Calculated properties

r2SCAN predicts that La5Cu2Al (I4/mcm) has an average Bader volume per La atom of 28.2 Å3, an average Bader volume per Cu atom of 25.8 Å3 and an average Bader volume per Al atom of 35.9 Å3.

r2SCAN gives Hf₃Ti₃CoTe₂ (P-62m) an average Bader volume per Hf atom of 17.8 Å3, an average Bader volume per Ti atom of 12.4 Å3, an average Bader volume per Co atom of 20.8 Å3 and an average Bader volume per Te atom of 28.6 Å3.

r2SCAN+rVV10 gives Bi₂ZnTiO₆ (P4mm) an average Bader volume per Bi atom of 19.1 Å3, an average Bader volume per Zn atom of 9.6 Å3, an average Bader volume per Ti atom of 7.3 Å3 and an average Bader volume per O atom of 13.0 Å3.

r2SCAN+rVV10 gives C₅H₄MgN₂O₅ (P2₁) an average Bader volume per Mg atom of 4.7 Å3, an average Bader volume per C atom of 7.2 Å3, an average Bader volume per O atom of 16.6 Å3, an average Bader volume per N atom of 14.0 Å3 and an average Bader volume per H atom of 2.9 Å3.

r2SCAN gives Ba₂MgAg₂ (C2/m) an average Bader volume per Ba atom of 34.1 Å3, an average Bader volume per Mg atom of 15.3 Å3 and an average Bader volume per Ag atom of 42.1 Å3.

r2SCAN+U predicts that Ba₃Fe₂ScO₈ (P2/c) has an average Bader volume per Ba atom of 23.6 Å3, an average Bader volume per Fe atom of 9.4 Å3, an average Bader volume per Sc atom of 8.3 Å3 and an average Bader volume per O atom of 15.2 Å3.

r2SCAN predicts that Ti₂Mn₄Ga₃ (C2/m) has an average Bader volume per Ti atom of 11.4 Å3, an average Bader volume per Mn atom of 14.7 Å3 and an average Bader volume per Ga atom of 17.7 Å3.

r2SCAN gives BaCuO₂Cl (Cmcm) an average Bader volume per Ba atom of 25.4 Å3, an average Bader volume per Cu atom of 11.8 Å3, an average Bader volume per O atom of 15.1 Å3 and an average Bader volume per Cl atom of 35.0 Å3.

r2SCAN predicts that Cu₂Zn₃Al (Fddd) has an average Bader volume per Cu atom of 14.3 Å3, an average Bader volume per Zn atom of 13.6 Å3 and an average Bader volume per Al atom of 9.2 Å3.

r2SCAN gives CrZnAl₂ (I4/mmm) an average Bader volume per Cr atom of 14.8 Å3, an average Bader volume per Zn atom of 16.0 Å3 and an average Bader volume per Al atom of 13.8 Å3.

r2SCAN+rVV10 predicts that Ba₂ZnSnN (P2₁/m) has an average Bader volume per Ba atom of 29.1 Å3, an average Bader volume per Zn atom of 20.9 Å3, an average Bader volume per Sn atom of 46.3 Å3 and an average Bader volume per N atom of 18.6 Å3.

r2SCAN+rVV10 predicts that Cs₃Sr₂Br₇ (I4/mmm) has an average Bader volume per Cs atom of 43.2 Å3, an average Bader volume per Sr atom of 18.3 Å3 and an average Bader volume per Br atom of 45.9 Å3.

r2SCAN predicts that MgHfIr2 (Fm-3m) has an average Bader volume per Mg atom of 4.9 Å3, an average Bader volume per Hf atom of 11.8 Å3 and an average Bader volume per Ir atom of 23.6 Å3.

r2SCAN+rVV10 gives SrCuInTe₃ (P2₁/m) an average Bader volume per Sr atom of 20.5 Å3, an average Bader volume per Cu atom of 15.0 Å3, an average Bader volume per In atom of 19.2 Å3 and an average Bader volume per Te atom of 41.1 Å3.

r2SCAN+rVV10 predicts that CeCmBr6 (Amm2) has an average Bader volume per Ce atom of 20.1 Å3, a Bader basin volume averaged over Cm sites of 19.6 Å3 and an average Bader volume per Br atom of 33.1 Å3.

r2SCAN predicts that MgSO₄ (I-4) has an average Bader volume per Mg atom of 5.3 Å3, an average Bader volume per S atom of 3.4 Å3 and an average Bader volume per O atom of 19.3 Å3.

r2SCAN predicts that Ag₂CuPO₄ (P1) has an average Bader volume per Ag atom of 18.2 Å3, an average Bader volume per Cu atom of 11.1 Å3, an average Bader volume per P atom of 2.8 Å3 and an average Bader volume per O atom of 12.9 Å3.

r2SCAN gives Y₂Sc₂BCl₅ (C2/m) an average Bader volume per Y atom of 15.7 Å3, an average Bader volume per Sc atom of 11.5 Å3, an average Bader volume per B atom of 23.3 Å3 and an average Bader volume per Cl atom of 30.3 Å3.

r2SCAN predicts that Sr₂As₂S₅ (Pca2₁) has an average Bader volume per Sr atom of 19.6 Å3, an average Bader volume per As atom of 17.5 Å3 and an average Bader volume per S atom of 29.8 Å3.

r2SCAN gives WAl₂ (P6₄22) an average Bader volume per W atom of 29.2 Å3 and an average Bader volume per Al atom of 8.2 Å3.

r2SCAN gives Sr₂Pd₃Zn₄Ga (P-4m2) an average Bader volume per Sr atom of 18.8 Å3, an average Bader volume per Pd atom of 24.4 Å3, an average Bader volume per Zn atom of 16.9 Å3 and an average Bader volume per Ga atom of 20.4 Å3.

r2SCAN predicts that PdAg₆Au₂ (C2/m) has an average Bader volume per Pd atom of 17.6 Å3, an average Bader volume per Ag atom of 16.4 Å3 and an average Bader volume per Au atom of 19.1 Å3.

r2SCAN+rVV10 gives TeOF2 (Pca21) an average Bader volume per Te atom of 16.1 Å3, an average Bader volume per O atom of 14.3 Å3 and an average Bader volume per F atom of 16.1 Å3.

r2SCAN gives Cd₂PaVO₆ (R3) an average Bader volume per Cd atom of 15.0 Å3, an average Bader volume per Pa atom of 15.3 Å3, an average Bader volume per V atom of 8.0 Å3 and an average Bader volume per O atom of 12.8 Å3.

r2SCAN gives Ca₁₀Si₃O₁₂(SO₄)₃F₂ (P-6) an average Bader volume per Ca atom of 11.9 Å3, an average Bader volume per Si atom of 2.8 Å3, an average Bader volume per S atom of 3.4 Å3, an average Bader volume per O atom of 14.9 Å3 and an average Bader volume per F atom of 17.3 Å3.

r2SCAN predicts that Nb2Co2AlSb (I-42d) has an average Bader volume per Nb atom of 15.4 Å3, an average Bader volume per Co atom of 18.8 Å3, an average Bader volume per Al atom of 8.3 Å3 and an average Bader volume per Sb atom of 22.3 Å3.

r2SCAN+rVV10 gives Ba2SbSe3 (Immm) an average Bader volume per Ba atom of 28.0 Å3, an average Bader volume per Sb atom of 30.6 Å3 and an average Bader volume per Se atom of 36.2 Å3.

r2SCAN gives PaCo₂Ir (P4/mmm) an average Bader volume per Pa atom of 17.1 Å3, an average Bader volume per Co atom of 12.0 Å3 and an average Bader volume per Ir atom of 18.7 Å3.

r2SCAN predicts that CaGeWO6 (P-31c) has an average Bader volume per Ca atom of 12.4 Å3, an average Bader volume per Ge atom of 6.0 Å3, an average Bader volume per W atom of 8.6 Å3 and an average Bader volume per O atom of 14.0 Å3.

r2SCAN+rVV10 predicts that Nb3WSe8 (Cm) has an average Bader volume per Nb atom of 13.6 Å3, an average Bader volume per W atom of 15.1 Å3 and an average Bader volume per Se atom of 25.8 Å3.

r2SCAN+U predicts that Tl₂CoMnCl₆ (P-1) has an average Bader volume per Tl atom of 30.1 Å3, an average Bader volume per Co atom of 10.6 Å3, an average Bader volume per Mn atom of 11.0 Å3 and an average Bader volume per Cl atom of 27.0 Å3.

r2SCAN+rVV10 predicts that K₃Na₂TlBr₆ (C2/m) has an average Bader volume per K atom of 21.6 Å3, an average Bader volume per Na atom of 10.3 Å3, an average Bader volume per Tl atom of 31.7 Å3 and an average Bader volume per Br atom of 44.7 Å3.